Calculated properties

DFT (r2SCAN) predicts that Ra2CaPtO6 (Fm-3m) has a saturation magnetisation μ_0M_s of 0.15 T and a spin polarization P at the Fermi energy of -100 %.
r2SCAN+rVV10 gives La5Si2As2 (Cmce) a saturation magnetisation μ_0M_s of 0.053 T and a spin polarization P at the Fermi energy of -4 %.